Simulation summary

WC gives Ti₃Ru₄Ni₂Al₃ (space group P3m1) a density of electronic states g(E) within roughly 0.4 eV on either side of the Fermi level of 0.524 states/eV per atom.